Calculated properties

According to SG4, SrCaAl2Si2O8F2 in C2 (-2.25% biaxial strain in the (010) plane) has a theoretical smallest direct gap of 5.423 eV. According to DSH, CdCN$_{2}$ in R-3m, No. 166 (shear strain of +2.4% between the [11-20] and [1-100] directions) has a theoretical smallest direct gap of 4.521 eV. At the HSE06 level, Mg$_{2}$GeZnO$_{4}$ in Pmm2, No. 25 shows a theoretical smallest direct gap of 3.490 eV. At the DD-r2SCANH level, AgSc$_{2}$AsSe$_{2}$ in I-4m2, No. 119 (uniaxial strain ε = +2% along [100]) shows a theoretical smallest direct gap of 2.646 eV. At the HSE06 level, Sr$_{4}$As$_{2}$ClBr in P2/m, No. 10 (biaxially strained by +2% in the (100) plane) shows a theoretical smallest direct gap of 2.067 eV. According to PBEsol0, ZnBiI in Cmcm, No. 63 (uniaxial strain ε = +0.8% along [001]) (remark: doubtful) has a theoretical smallest direct gap of 1.020 eV. At the HSE06 level, Ba2AgSb in Fm-3m (on the lattice of Ca2AgSb) shows a theoretical smallest direct gap of 0.538 eV. According to TPSS, CuIn4AlTe8 in P-42m has a theoretical smallest direct gap of 0.490 eV.